DFT results

With HSE12s, we obtain for the (10-10) surface of Mo2PtC (P-3m1) (10.0 Å film) (remark: doubtful: it includes the strain energy of another functional's geometry) a surface energy of 2.2 J/m². With HSE06, we obtain for the (11-20) face of Mn4AlSnC2 (P-6m2) (4.4 Å thick layer) (remark: not the ground state; doubtful: it includes the strain energy of another functional's geometry) a surface energy of 1.4 J/m². With SG4, we obtain for the (10-10) face of In3Ga4Ge2 (P-62m) (18.8 Å thick layer) (remark: doubtful: it includes the strain energy of another functional's geometry) a surface energy of 0.7 J/m². Calculations on the (10-10) surface of Ti2GaN (P63/mmc) (5.2 Å film) with PBEsol yield a surface energy of 2.5 J/m². With HSE06, we obtain for the (101) face of Ti4CrGe3 (I4/mcm) (8.8 Å thick layer) (remark: doubtful: it includes the strain energy of another functional's geometry) a surface energy of 2.1 J/m². With r2SCAN, we obtain for the (001) surface of HfTiN2 (I41/amd) (8.7 Å film) a surface energy of 1.6 J/m². Calculations on the (110) face of Mg2NiCu (Fm-3m) (4.3 Å thick layer) with HSE06 (remark: doubtful: it includes the strain energy of another functional's geometry) yield a surface energy of 1.0 J/m². With PBEsol, we obtain for the (11-20) face of ordered ZnS0.25Se0.75 (P3m1) (5.9 Å thick layer) a surface energy of 0.4 J/m². Calculations on the (010) face of Nb3B4 (Immm) (6.6 Å thick layer) with r²SCAN+rVV10 yield a surface energy of 4.1 J/m². Calculations on the (10-11) face of hexagonal FeGe (P6/mmm) (4.8 Å thick layer) with PBEsol+SOC yield a surface energy of 1.7 J/m². With N12, we obtain for the (100) face of ordered Sr0.5Ca0.5Te2 (P4/nbm) (10.3 Å thick layer) a surface energy of 0.4 J/m². With HSE06, we obtain for the (110) face of ordered InSe0.5S0.5 (Pmn21) (11.4 Å thick layer) a surface energy of 0.7 J/m².